isolated Pt adatom on Mo(110) under 3% biaxial compressive strain by RPBE (remark: the same calculation in r2SCAN+rVV10 missed its lab check on metal adatoms) => adatom adsorption energy, E_ads = E(slab+atom) − E(slab) − E(atom) -5.670 eV